Computed values

We ran r²SCANh on hexagonal KCdSb (P6_3/mmc) and found that its calculated lowest direct band-gap energy E_dir is 0.938 eV. When C2HgN2Se2 (P21/c) is calculated with GW (G0W0 from HSE06), the calculated lowest direct band-gap energy E_dir is 4.639 eV. When Ba3Se2Te (P-3m1) (on the lattice of Pb3Se2Te) is calculated with HSE06, the calculated lowest direct band-gap energy E_dir is 1.993 eV. We ran HSE06 on BeZn2CdS4 (P-42m) and found that its calculated lowest direct band-gap energy E_dir is 3.326 eV. When LiCaSeCl (R3m) is calculated with HSE06, the calculated lowest direct band-gap energy E_dir is 4.074 eV. We ran HSE06+D3 on NO2 (Im-3) (at 1 GPa) and found that its calculated lowest direct band-gap energy E_dir is 4.554 eV. When tetragonal KRbH2F4 (I422) (under an applied pressure of 2 GPa) is calculated with PBE0, the calculated lowest direct band-gap energy E_dir is 10.07 eV. When orthorhombic KSiO2H (Cmcm) (in the unit cell of KCO2H) is calculated with evGW0@r²SCAN, the calculated lowest direct band-gap energy E_dir is 4.450 eV.